Cr3Si [Pm-3n], randomly placed Cr vacancies, 6.2 per 100 lattice sites, or 8% of the Cr sites, begun with parallel moments by r2SCAN on PBEsol geometries (remark: from only one cell; some moments ended antiparallel, which may not be the lowest order; this functional tends to overestimate metals' moments) -> mean size of an atom's magnetic moment 0.47 μB, largest size of an atom's magnetic moment 1.86 μB
Co2Si (dicobalt silicide) [No. 62], random distribution of cobalt vacancies, 6.2 per 100 lattice sites, or 9% of the Co sites, begun with parallel moments by LDA on PBEsol geometries (remark: any ferromagnetism of this host is weak, and may not be real) -> mean size of an atom's magnetic moment 0.02 μB, largest size of an atom's magnetic moment 0.25 μB
OsSi (osmium monosilicide) [No. 221], anti-site disordering, long-range order parameter 0.75, where 1 is ordered and 0 random, begun with parallel moments by LDA on PBEsol geometries (remark: the lattice partly rebuilt itself on relaxing; relaxed without spin) -> mean size of an atom's magnetic moment 0.00 μB, largest size of an atom's magnetic moment 0.00 μB
ScAl [Pm-3m], randomly placed Sc atoms on Al sites, 6.1 per 100 lattice sites, or 12% of the Al sites, begun with parallel moments by LDA on PBEsol geometries (remark: relaxed without spin) -> mean size of an atom's magnetic moment 0.00 μB, largest size of an atom's magnetic moment 0.00 μB
Ni3Al (trinickel aluminide) [No. 221], anti-site disordering, long-range order parameter 0.74, where 1 is ordered and 0 random, begun with parallel moments by r2SCAN on PBEsol geometries (remark: any ferromagnetism of this host is weak, and may not be real; this functional tends to overestimate metals' moments) -> mean size of an atom's magnetic moment 0.23 μB, largest size of an atom's magnetic moment 0.86 μB